Task: estimate the DFT-PBEsol result for the neutral V_Yb defect in CuYbSb (space group P63/mmc) (24-atom host supercell) (remark: doubtful).
Answer: electronic DOS in a window of about ±0.4 eV centered on the Fermi energy 4.562 states/eV per atom

Task: estimate the DFT-PBEsol result for a neutral P interstitial in BaPt2P2 (space group I4/mmm) (25-atom cell).
Answer: electronic DOS in a window of about ±0.4 eV centered on the Fermi energy 0.408 states/eV per atom

Task: estimate the r²SCAN+D3(BJ)-ATM result for a neutral Ga vacancy (site 3 of 3) in Ca2ZnGa4Al3 (space group P-4m2) (30-atom cell).
Answer: electronic DOS in a window of about ±0.4 eV centered on the Fermi energy 0.254 states/eV per atom

Q: What does BEEF-vdW give for Ti5AlSb2 (space group I4/mcm)?
A: The electronic DOS in a window of about ±0.4 eV centered on the Fermi energy is 0.969 states/eV per atom.

Q: What does DFT-r2SCAN give for the neutral V_W defect (6-fold site) in AlWNb2C2 (space group P3m1) (48-atom host supercell)?
A: The electronic DOS in a window of about ±0.4 eV centered on the Fermi energy is 0.331 states/eV per atom.

Q: What does DFT-HSE06 give for the Ge_Sb defect in NiPdSb (space group F-43m) (1 in every 8 substituted)?
A: The electronic DOS in a window of about ±0.4 eV centered on the Fermi energy is 0.465 states/eV per atom.

Task: estimate the LAK result for Au2YSi2 (space group I4/mmm).
Answer: electronic DOS in a window of about ±0.4 eV centered on the Fermi energy 0.231 states/eV per atom

Task: estimate the DFT-r2SCAN result for TaWIr6 (space group P-6m2).
Answer: electronic DOS in a window of about ±0.4 eV centered on the Fermi energy 0.425 states/eV per atom

Task: estimate the DFT-HSE06 result for the S_N defect in filled beta-Mn-type Ni2Mo3N (1 in every 4 substituted).
Answer: electronic DOS in a window of about ±0.4 eV centered on the Fermi energy 0.431 states/eV per atom

Q: What does r²SCAN-L give for the neutral Au_Pd defect in Zn3AuPd2 (space group P4/mmm) (24-atom host supercell)?
A: The electronic DOS in a window of about ±0.4 eV centered on the Fermi energy is 0.307 states/eV per atom.

Q: What does DFT-PBEsol give for Al5Cu2NiRu6 (space group P4mm)?
A: The electronic DOS in a window of about ±0.4 eV centered on the Fermi energy is 0.913 states/eV per atom, the Hill shear modulus is 104.6 GPa, the E_Hill is 270.5 GPa, the elastic stiffness constant C11 is 299.6 GPa, the elastic stiffness constant C12 is 172.2 GPa and the elastic stiffness constant C13 is 176.4 GPa.

Q: What does DFT-PBEsol give for ordered La4As2.5P0.5 (space group I-4)?
A: The electronic DOS in a window of about ±0.4 eV centered on the Fermi energy is 0.824 states/eV per atom.

Task: estimate the SOGGA11 result for the Ni_Rh defect in RhSi2 (space group C2/m) (1 in every 12 substituted) (remark: doubtful).
Answer: electronic DOS in a window of about ±0.4 eV centered on the Fermi energy 0.256 states/eV per atom

Task: estimate the DFT-HSE06 result for the neutral V_Y defect in Bi2AuY (space group P4/mmm) (32-atom host supercell).
Answer: electronic DOS in a window of about ±0.4 eV centered on the Fermi energy 0.427 states/eV per atom

Q: What does vdW-DF2 give for a neutral Ir vacancy in Hf3Ir2Au3 (space group P-62m) (24-atom cell)?
A: The electronic DOS in a window of about ±0.4 eV centered on the Fermi energy is 0.596 states/eV per atom.

Q: What does vdW-DF2 give for Pb substituting for Ca in CaCu3Se3 (space group R-3) (1 in 4)?
A: The electronic DOS in a window of about ±0.4 eV centered on the Fermi energy is 0.588 states/eV per atom.

Q: What does HISS give for HfSb3 (space group Cmcm)?
A: The electronic DOS in a window of about ±0.4 eV centered on the Fermi energy is 0.310 states/eV per atom.

Q: What does TASK give for ordered PtS1.25Te0.75 (space group Pm)?
A: The electronic DOS in a window of about ±0.4 eV centered on the Fermi energy is 0.196 states/eV per atom.

Task: estimate the SOGGA result for the Cd_Zn defect in ZnIr3 (space group I4/mmm) (1 in every 8 substituted).
Answer: electronic DOS in a window of about ±0.4 eV centered on the Fermi energy 0.659 states/eV per atom

Q: What does r²SCAN+SOC give for the Hf_Ta defect in ordered Ta0.5Nb0.5W3 (space group P4/mmm) (1 in every 4 substituted)?
A: The electronic DOS in a window of about ±0.4 eV centered on the Fermi energy is 0.404 states/eV per atom.

Task: estimate the r²SCAN+rVV10 result for Cd substituting for Cu (site 2 of 3) in Ni4Cu3Al7 (space group Amm2) (8.33% Cd).
Answer: electronic DOS in a window of about ±0.4 eV centered on the Fermi energy 0.269 states/eV per atom

Task: estimate the DFT-PBEsol result for Ni3Pd3Fe5Mn (space group Cm).
Answer: electronic DOS in a window of about ±0.4 eV centered on the Fermi energy 0.825 states/eV per atom, spin polarization P close to the Fermi level -29.42 % and largest local spin magnetic moment μ_spin 3.463 μ_B

Q: What does DFT (LDA) give for NbVInC (space group P-3m1)?
A: The electronic DOS in a window of about ±0.4 eV centered on the Fermi energy is 0.607 states/eV per atom.

Task: estimate the DFT-PBEsol result for Ti2La3N6 (space group I4/mmm).
Answer: electronic DOS in a window of about ±0.4 eV centered on the Fermi energy 0.323 states/eV per atom, Hill shear modulus 76.89 GPa, E_Hill 199.9 GPa, elastic stiffness constant C11 273.2 GPa, elastic stiffness constant C12 131.6 GPa and elastic stiffness constant C13 102.7 GPa